When orthorhombic ordered Ba₀.₇₅Sr₀.₂₅O (Amm2, no. 38) is calculated with AM05, the average volume per atom is 26 Å3/atom.

We ran HSE12s on the (110) surface of La9Ga4 (I4/m) (8.6 Å film) and found that its theoretical Eg is 0.0 eV.

When orthorhombic TaCuGe (001) (Pnma, no. 62) (3.7 Å thick film) is calculated with hybrid DFT (HSE06) (remark: doubtful: it includes the strain energy of another functional's geometry), the E_surf is 2.0 J m-2.

When Al_Ga (site 2 of 3) in orthorhombic Ca₂Pd₃AuGa₄ (C222, no. 21) (site fraction 1/12) is calculated with DFT (r2SCAN) (remark: doubtful: this method may have relaxed the cell to another structure than the given one), the average DOS within approximately ±0.4 eV of the Fermi level is 0.444 states/eV per atom.

We ran r²SCAN+rVV10 on Si_Zn in zinc-blende ZnS (F4̄3m, no. 216) (site fraction 1/16) and found that its substitutional energy is 3.6 eV.

When Cu_Mg in tetragonal Mg₂Ga₅ (I4/mmm, no. 139) (site fraction 1/12) is calculated with r²SCAN+SOC (remark: doubtful: it includes the strain energy of another functional's geometry), the substitutional energy is 1.0 eV.

When Cᵢ⁰ in hexagonal YNi₂Ga (P6₃/mmc, no. 194) (32-site supercell, all Δμ = 0 relative to the elemental phases) is calculated with WC (remark: doubtful: it includes the strain energy of another functional's geometry), the E_form is 0.6 eV.

We ran hybrid DFT (HSE06) on a neutral Au vacancy (site 3 of 4) in CaAu4Al8Si (P4mm) (28-atom cell) and found that its average DOS within approximately ±0.4 eV of the Fermi level is 0.242 states/eV per atom.